First-principles data

Calculations on the reaction Mo(PF3)2* → Mo(PF3)* + PF3* on Mo/N-terminated β-Mo2N(001) with rev-vdW-DF2 (remark: this method puts whole depositions too far uphill) yield a reaction energy (each species adsorbed separately) of 0.40 eV. With optB88-vdW//rev-vdW-DF2, we obtain for the reaction HfH(cyclo[CCHCHCHCH])(NH)Cl* → HfH(NH)Cl* + cyclo[CCHCHCHCH]* on Hf/N-terminated HfN(100) (remark: this method puts whole depositions too far uphill) a reaction energy (each species adsorbed separately) of 1.01 eV.